* strontium palladium hydride (SrPd₂H₂) (P6/mmm, no. 191): DFT (r2SCAN) magnetic moment 0.00 μB/atom
* Pa₂Ni intermetallic (I4/mcm, no. 140): DFT (r2SCAN) magnetic moment 0.00 μB/atom
* skutterudite IrP3 (Im-3): DFT (r2SCAN) magnetic moment 0.00 μB/atom
* LuPtB (Pnma): DFT (PBE) magnetic moment 0.00 μB/atom
* ruthenium oxide (RuO₃) (R3̄c, no. 167): DFT (r2SCAN) (remark: the magnetic order is undecided) magnetic moment 0.00 μB/atom
* Cs2ZrSeCl4 (P4mm): PBE0 magnetic moment 0.00 μB/atom
* ice XIc (H₂O): r2SCAN+rVV10 magnetic moment 0.00 μB/atom
* K₃HTe (Pm3̄m, no. 221): DFT (r2SCAN) magnetic moment 0.00 μB/atom
* Y₂Mg₃Pd intermetallic (P4/mmm, no. 123): DFT (PBEsol) magnetic moment 0.00 μB/atom
* ThCdSbN (P4/nmm, no. 129): hybrid DFT (HSE06) magnetic moment 0.00 μB/atom
* calcium palladium hydride (Ca₂PdH₅) (I4mm, no. 107): DFT (r2SCAN) magnetic moment 0.00 μB/atom
* Ca₃Lu(BO₃)₃ (Ama2, no. 40): DFT (r2SCAN) magnetic moment 0.00 μB/atom